At the r²SCAN level, CHf5Zr [Cm, No. 8] shows a density of 11.61 g/cm³, a mean distance to the nearest neighbour of 2.261 Å, a lattice constant a of 5.636 Å, a lattice constant b of 9.693 Å, a lattice constant c of 5.212 Å and a β of the conventional cell of 90.18 °.

According to HSE06, As2LuO8Sc [I-4m2, No. 119] has a density of 5.686 g/cm³, a mean distance to the nearest neighbour of 1.769 Å, a lattice constant a of 6.870 Å, a lattice constant c of 6.161 Å and a mean distance from the As site to its 4 nearest neighbours of 1.680 Å.

According to r²SCAN, Ir6Al2B [Fm-3m] has a density of 16.61 g/cm³, a mean distance to the nearest neighbour of 2.200 Å, a lattice constant a of 7.869 Å and a mean distance from the Ir site to its first shell of neighbours of 2.034 Å.

At the PBEsol level, TaP [Pnma] shows a density of 11.21 g/cm³, a mean distance to the nearest neighbour of 2.479 Å, a lattice constant a of 5.937 Å, a lattice constant b of 3.296 Å, a lattice constant c of 6.418 Å and a mean distance from the Ta site to its 6 nearest neighbours of 2.558 Å. In the lab, TaP (tetragonal, I41md) shows a density of 11.15 g/cm³ (theoretical density).

At the PBEsol level, Cr3Si-type HgZr3 shows a density of 9.380 g/cm³, a mean distance to the nearest neighbour of 2.840 Å, a lattice constant a of 5.517 Å and a mean distance from the Hg site to its 12 nearest neighbours of 3.084 Å. When HgZr3 (Pm-3n) is measured, a = 5.558 Å (cubic, X-ray diffraction).

According to r²SCAN, Al4NbTi3 [C2/m, No. 12] has a density of 4.419 g/cm³, a mean distance to the nearest neighbour of 2.799 Å, a lattice constant a of 9.918 Å, a lattice constant b of 5.627 Å, a lattice constant c of 4.963 Å and a β of the conventional cell of 110.9 °.

At the r²SCAN level, tungsten(IV) selenide (WSe2) [P42/mnm, No. 136] shows a density of 8.844 g/cm³, a mean distance to the nearest neighbour of 2.497 Å, a lattice constant a of 6.151 Å, a lattice constant c of 3.392 Å and a mean distance from the W site to its 4 nearest neighbours of 2.504 Å. In the lab, WSe2 (hexagonal, P63/mmc) shows a density of 9.2 g/cm³ (298 K).

At the r²SCAN level, CuIn2 [P4/nmm, No. 129] shows a density of 7.917 g/cm³, a mean distance to the nearest neighbour of 2.839 Å, a lattice constant a of 3.198 Å, a lattice constant c of 12.03 Å and a mean distance from the Cu site to its 9 nearest neighbours of 2.678 Å.

At the r²SCAN level, CdCl6NaRbSn [R3, No. 146] shows a density of 3.187 g/cm³, a mean distance to the nearest neighbour of 2.729 Å, a lattice constant a of 7.385 Å, a lattice constant c of 18.28 Å and a mean distance from the Na site to its 6 nearest neighbours of 2.899 Å.

At the r²SCAN level, CaCd3O4 [Pm-3m, No. 221] shows a density of 6.952 g/cm³, a mean distance to the nearest neighbour of 2.362 Å, a lattice constant a of 4.724 Å, a mean distance from Ca to its 6 nearest neighbours of 2.362 Å and a mean distance from Cd to its 6 nearest neighbours of 2.362 Å.

According to r²SCAN, O6Si2Zr [C2/m, No. 12] has a density of 4.604 g/cm³, a mean distance to the nearest neighbour of 1.776 Å, a lattice constant a of 8.920 Å, a lattice constant b of 3.449 Å, a lattice constant c of 6.442 Å and a β of the conventional cell of 117.7 °.

According to r²SCAN, YNi2GeP [I4mm] has a density of 6.919 g/cm³, a mean distance to the nearest neighbour of 2.425 Å, a lattice constant a of 3.934 Å, a lattice constant c of 9.613 Å and a mean distance from the Ni site to its 4 nearest neighbours of 2.297 Å.